compound & symmetry & system & theory & remark & result \\
\hline
Fe5Ga & C2/m & (110) surface, 10.4 Å film & HSE06 hybrid DFT & - & calculated band gap 0.00 eV \\
CrO$_{2}$F$_{2}$ & P2$_{1}$/c, monoclinic & Se$_\text{O}$ center (site 1 of 2), 1 out of 16 & r2SCAN+rVV10 & doubtful: a label or description may not fit the structure that was computed & substitution energy 2.47 eV \\
La2PdO2 & I4/mmm & - & r2SCAN meta-GGA & - & volume 20.7 Å³/atom \\
IrCo4Cu3Al8 & Pmm2 & Pd substituting for Cu (next to 8 Al, 5 Cu and 1 Ir), 1 in 6 & PET-OMat-S (machine-learned potential) & - & substitution energy -1.33 eV \\